Calculated properties

gaseous WCl5(OtBu)⁺, doublet, cation of: (tert-butoxo)pentachlorotungsten | ωB97X-D3(BJ) (remark: the ion is at best metastable) | highest Hirshfeld spin population on one Cl atom: 0.54 | Hirshfeld spin population on the tert-butoxo ligand: 0.00